Computed values

[r2SCAN meta-GGA] cubic CdIn2Se2S2 in F-43m: formation energy per atom = -0.76 eV/atom
[r2SCAN+U] orthorhombic MgFeCrO4 in Imma: formation energy per atom = -2.35 eV/atom